First-principles data

Ti5Te4 (I4/m)
functional: PET-OMat-S (machine-learned potential)
enthalpy of formation: -0.7 eV per atom

Si3GeS4Se4 (P1)
functional: SevenNet-l3i5+D3(BJ) (machine-learned potential)
enthalpy of formation: -0.5 eV per atom

ordered In₀.₅Ga₀.₅P₀.₂₅Sb₀.₇₅ (R-3m)
functional: PET-OMAD-S (machine-learned potential)
enthalpy of formation: 0.0 eV per atom

SrCa₃Zn (Cm)
functional: PBEsol
enthalpy of formation: -0.1 eV per atom

Rh₅Si₃ (Pbam)
functional: r2SCAN
enthalpy of formation: -0.8 eV per atom

AlGa₄N₃As₂ (P1)
functional: HSE06
enthalpy of formation: -0.4 eV per atom

Pd₂Ni₃GeSi₃ (Amm2)
functional: optB88-vdW
remark: doubtful: it includes the strain energy of another functional's geometry
enthalpy of formation: -0.3 eV per atom

IrRh2Al3 (P4/mmm)
functional: LDA
remark: doubtful: it includes the strain energy of another functional's geometry
enthalpy of formation: -1.1 eV per atom

Cu₂Au₇ (P-31m)
functional: PET-OMAD-S (machine-learned potential)
enthalpy of formation: 0.0 eV per atom

PdAgZnIn (F-43m)
functional: GAM
enthalpy of formation: -0.3 eV per atom

MgZnTe2 (Pnma)
functional: PET-OMat-S (machine-learned potential)
enthalpy of formation: -0.6 eV per atom

ordered Mg₀.₅Zn₀.₅InSiN₃ (P1)
functional: PET-MAD-S 1.6 (machine-learned potential)
enthalpy of formation: -0.8 eV per atom

Ta2Mo2CN (P-3m1)
functional: LDA
remark: doubtful: it includes the strain energy of another functional's geometry
enthalpy of formation: -0.5 eV per atom

ordered RbCuMnTe₀.₅S₁.₅ (C2)
functional: PET-OMat-S (machine-learned potential)
remark: not the ground state
enthalpy of formation: -0.7 eV per atom

TaMoSi₂C₄ (P3m1)
functional: PBEsol
enthalpy of formation: 0.1 eV per atom

Ge3Sn5 (I-42m)
functional: LDA
remark: doubtful: it includes the strain energy of another functional's geometry
enthalpy of formation: 0.0 eV per atom

NbSeSI₂ (P-1)
functional: SevenNet-l3i5 (machine-learned potential)
remark: doubtful: it includes the strain energy of another functional's geometry
enthalpy of formation: -0.7 eV per atom

ZrMn6AlSn5 (P-6m2)
functional: PET-OMat-S (machine-learned potential)
enthalpy of formation: -0.2 eV per atom

Pd₄P (I4₁/a)
functional: MACE-MPA-0 (machine-learned potential)
enthalpy of formation: -0.4 eV per atom

Pd₁₂Al₃Cd (Im-3m)
functional: PBEsol
enthalpy of formation: -0.5 eV per atom

PdSnSe4 (C2/m), sheet, 1 layer
functional: SCAN+rVV10
enthalpy of formation: -0.3 eV per atom

RhCu₂ (P-3m1)
functional: OFR2
remark: doubtful: it includes the strain energy of another functional's geometry
enthalpy of formation: 0.0 eV per atom

RuCo2Ni3Al6 (P2/m)
functional: SevenNet-l3i5 (machine-learned potential)
enthalpy of formation: -0.7 eV per atom

ThPo₂Br₂ (C2/m)
functional: HSE06
remark: doubtful: it includes the strain energy of another functional's geometry
enthalpy of formation: -1.3 eV per atom

Y₆Ga₆Se₂S (C2/m)
functional: PBEsol
enthalpy of formation: -1.2 eV per atom

Ta₅VCo₁₀ (Immm)
functional: PET-OMat-S (machine-learned potential)
enthalpy of formation: -0.2 eV per atom

InNbO₃ (R-3)
functional: HSE06
remark: doubtful: it includes the strain energy of another functional's geometry
enthalpy of formation: -2.2 eV per atom

Cs₃Ag₂I (C2/c)
functional: PBEsol
enthalpy of formation: -0.4 eV per atom

FeOsIn₆ (Pmn2₁)
functional: PBEsol
enthalpy of formation: 0.0 eV per atom

TlCuZrSe₃ (Cmcm)
functional: HSE06
enthalpy of formation: -1.0 eV per atom

Ba4TiSn3S12 (I4mm)
functional: PBEsol
enthalpy of formation: -1.2 eV per atom

ordered Sc₀.₇₅In₀.₂₅N (Pmmn)
functional: r²SCAN+D3(BJ)-ATM+SOC
enthalpy of formation: -1.7 eV per atom